| compound | case | method | remark | nuclear quadrupole coupling constant C_Q of ¹⁷O [MHz] |
|---|---|---|---|---|
| am-InGaZnO4 | O atom (bonded to 2 In, 1 Ga and 1 Zn; 3.54 Å from the defect) at an O vacancy (charge 0; the missing O was bonded to 2 In and 2 Ga; nearest metals In at 1.6 Å, Ga at 2.0 Å, Ga at 2.4 Å, In at 2.6 Å and Zn at 2.9 Å) | HSE06 on r2SCAN geometries | such values missed their lab check; a learned potential made the glass | -1.88 |